Pt$_4$As$_7$N (No. 146) by PET-OMAD-S (machine-learned potential) → V/N 17 Å^3/atom
AuAg4In (C2/m) by PET-OMat-S (machine-learned potential) → V/N 19 Å^3/atom
Cu2Al (Cmcm) by EAM (force field) → V/N 13 Å^3/atom
Sr3LiIn2 (P2/m) by PBEsol → V/N 33 Å^3/atom
Sc$_4$ZrRu$_5$ (No. 123) by PBEsol → V/N 16 Å^3/atom
Nb$_2$CoIr$_5$ (No. 139) by r2SCAN+rVV10 → V/N 14 Å^3/atom
Sr2Zn2In3Ga3 (C2) by PET-OMat-S (machine-learned potential) → V/N 24 Å^3/atom
Zn8S6TeSe (Pm) by PBEsol → V/N 21 Å^3/atom